| Crystal | Case | Theory | Remark | Result |
|---|---|---|---|---|
| F-terminated Si0.5Ge0.5(100)-(2×1) surface with one F per dimer atom | etch step (*Si)SiF3 + *Ge-F → *Si + *Ge + SiF4(g) (SiF4 leaving, with a neighbour's F; once the site has reacted with 2 F2), one Si at the site starts with bonds of 1.56, 1.59 and 1.60 Å to F and 2.34 Å to another Si, simulation cell of 1.22 nm² | transition-state theory on r2SCAN+rVV10 | this method missed its lab check on barriers; one random arrangement of the alloy | log10 of the rate constant of crossing the barrier in s⁻¹ (25 °C) -0.1; log10 of the rate constant of crossing the barrier in s⁻¹ (250 °C) 5.6; log10 of the rate constant of crossing the barrier in s⁻¹ (600 °C) 8.6 |
| Nb(110) whose terrace holds 0.8 F atoms per nm² | etch step *NbOF + *F → NbOF2(g) (the Nb is an adatom, and takes F from the terrace), surface unit cell of 1.23 nm² | transition-state theory on rev-vdW-DF2//r2SCAN+rVV10 | not checked against measurements; a higher saddle may lie on the way; the products lie above the transition state | log10 of the rate constant of crossing the barrier in s⁻¹ (25 °C) 2.7; log10 of the rate constant of crossing the barrier in s⁻¹ (250 °C) 7.1; log10 of the rate constant of crossing the barrier in s⁻¹ (600 °C) 9.4 |
| amorphous SiO2 with 4.1 OH per nm² | etch step (*O)2SiF2 + HF(g) + H2O(g) → (*O)SiF3 + *OH + H2O(g) (HF breaking the Si-O back bond, with H2O as the proton's relay; once the site has reacted with 1 HF), at a site where one Si atom starts bonded to F at 1.57, F at 1.57, O at 1.61, O at 1.61 Å, 1.45 nm² cell | transition-state theory on HSE06-D3(BJ)//r2SCAN+rVV10 | r2SCAN+rVV10 missed its lab check on barriers; one patch of a glass that a learned potential made; one site of one small amorphous model; the surface is metastable, as it has a lower form | log10 of the rate constant of crossing the barrier in s⁻¹ (from the adsorbed state, 25 °C) -2.7; log10 of the rate constant of crossing the barrier in s⁻¹ (from the adsorbed state, 250 °C) 3.3; log10 of the rate constant of crossing the barrier in s⁻¹ (from the adsorbed state, 600 °C) 6.5 |
| hydroxylated m-HfO2(001), OH_br density = 7.6 nm⁻² (br = bridging) | reaction O-H* + ZrCp(NMe2)3 → O-Zr(C5H5)(NMe2)2* + HNMe2 (first ligand exchange), surface cell area 1.06 nm² | transition-state theory on HSE06-D3(BJ)//r2SCAN+rVV10 | r2SCAN+rVV10 missed its lab check on barriers; a lower path may exist; crowded by its periodic images | log10 of the rate constant of crossing the barrier in s⁻¹ (from the adsorbed state, 100 °C) 10.3; log10 of the rate constant of crossing the barrier in s⁻¹ (from the adsorbed state, 200 °C) 10.9; log10 of the rate constant of crossing the barrier in s⁻¹ (from the adsorbed state, 300 °C) 11.3; log10 of the rate constant of crossing the barrier in s⁻¹ (from the adsorbed state, 400 °C) 11.6 |